DFT results

Compound  Space group  Case  Theory  Remark  Specific surface energy [J/m^2]
ScTi$_{2}$PtN(100) surface  I4/mcm  11.4-Å-thick slab  r2SCAN  -  2.10
FePd8  I4/mmm  (100) surface, 8.2 Å film  HSE06  doubtful: it includes the strain energy of another functional's geometry  1.60
LaSeO$_{3}$F(010) surface  P2$_{1}$/m  7.4-Å-thick slab  PBEsol  doubtful: the cells may differ in a second way, such as a distortion that only some of them made, so their differences needn't come from the stated change  0.34
NbW$_{3}$(110) surface  Fm$\bar{3}$m  9.0-Å-thick slab  MS-PBEl  doubtful: it includes the strain energy of another functional's geometry  3.24
V10Mo  C2/m  (100) surface, 5.3 Å film  LDA  doubtful: it includes the strain energy of another functional's geometry  3.22
RbHg2InTe4  I222  (010) surface, 13.2 Å film  HSE06  -  0.07
BaIrSnGe(100) surface  P4/nmm  6.3-Å-thick slab  r²SCAN+D3(BJ)  -  1.00
Nb2PdSi2  P4/mbm  (100) surface, 19.1 Å film  WC  doubtful: it includes the strain energy of another functional's geometry  2.59
Mg$_{2}$NbIr(110) surface  F$\bar{4}$3m  4.5-Å-thick slab  PET-OMat-S (machine-learned potential)  -  1.36
VPd$_{2}$NiGe$_{2}$(100) surface  P2$_{1}$/m  12.4-Å-thick slab  HSE06  doubtful: it includes the strain energy of another functional's geometry  0.94
NaLuO$_{2}$(10$\bar{1}$0) surface  R$\bar{3}$m  3.8-Å-thick slab  MACE-MPA-0 (machine-learned potential)  -  1.31
Ag2GeSbS4  Pmn21  (110) surface, 10.3 Å film  HISS  doubtful: it includes the strain energy of another functional's geometry  -0.16
Y$_{2}$SnC(10$\bar{1}$0) surface  P6$_{3}$/mmc  12.4-Å-thick slab  HSE06  doubtful: it includes the strain energy of another functional's geometry  1.41
Y4ScAs5  I4/m  (001) surface, 8.5 Å film  PBEsol  -  0.76
Pd$_{6}$Ge$_{2}$As(10$\bar{1}$0) surface  P$\bar{6}$2m  17.8-Å-thick slab  PET-OMat-S (machine-learned potential)  -  1.17
La$_{2}$S$_{3}$(010) surface  C2/m  6.3-Å-thick slab  PBEsol  -  0.48
Ta$_{3}$TiC$_{4}$(11$\bar{2}$0) surface  R$\bar{3}$m  4.7-Å-thick slab  optPBE-vdW  doubtful: it includes the strain energy of another functional's geometry  3.66
TiRuO$_{3}$(110) surface  P2$_{1}$/m  10.8-Å-thick slab  PBEsol+U  doubtful: it includes the strain energy of another functional's geometry  1.21
BaGa2Ge2  I4/mmm  (100) surface, 17.8 Å film  r²SCAN+D3(BJ)-ATM  -  0.63
Cu$_{2}$HfS$_{3}$(010) surface  P2$_{1}$/m  9.1-Å-thick slab  optB88-vdW  doubtful: it includes the strain energy of another functional's geometry  0.76
ScNiCu(100) surface  Cmcm  3.9-Å-thick slab  HSEsol  doubtful: it includes the strain energy of another functional's geometry  1.75
Sc3GeS2  Immm  (001) surface, 22.3 Å film  PBEsol  -  1.21
CaZrIr$_{2}$(110) surface  P4/mmm  6.8-Å-thick slab  r²SCAN+SOC  -  1.68
Fe$_{6}$PtNi$_{2}$(100) surface  C2/m  10.5-Å-thick slab  HSE06  doubtful: it includes the strain energy of another functional's geometry  2.07
CoAu$_{3}$Al$_{6}$(11$\bar{2}$0) surface  P3m1  6.3-Å-thick slab  LDA  doubtful: it includes the strain energy of another functional's geometry  1.35
MnGe$_{2}$(101) surface  I4/mcm  13.2-Å-thick slab  r²SCAN+rVV10  -  1.13
CoPtCu$_{2}$(100) surface  I$\bar{4}$m2  5.5-Å-thick slab  r2SCAN  doubtful: the reference from which the result counts may be unsound  1.69
Ba$_{2}$LuWO$_{6}$(110) surface  Fm$\bar{3}$m  5.9-Å-thick slab  PBEsol  -  1.22
HfTa2MoC3  R3m  (11-20) surface, 4.7 Å film  r2SCAN  -  3.35
RbMnSe2  I-4m2  (100) surface, 7.9 Å film  r2SCAN  -  0.40
thortveitite-type Sc$_{2}$Ge$_{2}$O$_{7}$(110) surface  -  5.1-Å-thick slab  r²SCAN+D3(BJ)-ATM  doubtful: it includes the strain energy of another functional's geometry  1.17
YZrCo$_{2}$(110) surface  P4/mmm  6.8-Å-thick slab  PBEsol  -  1.59